Computed values

- O vacancy with added N near the amorphous SiO$_2$/amorphous InGaZnO$_4$ interface, 3.1 Å into the amorphous InGaZnO4 from interface 2: DFT-r2SCAN (remark: one site in one model; a metastable level in HSE06; the glass itself may hold the carrier; the same calculation in HSE06 missed its lab check) E$_t$ − E$_v$ (+2/+1), a-InGaZnO$_4$ 0.52 eV, E$_t$ − E$_v$ (+1/0), a-InGaZnO$_4$ 0.67 eV, E$_t$ − E$_v$ (0/-1), a-InGaZnO$_4$ 1.05 eV